| compound | method | relative energy (starting structure = 0) [eV] |
|---|---|---|
| Si: silicon with 3 O added and 1 Si removed, structure 38f54e | PBEsol | -1.06 |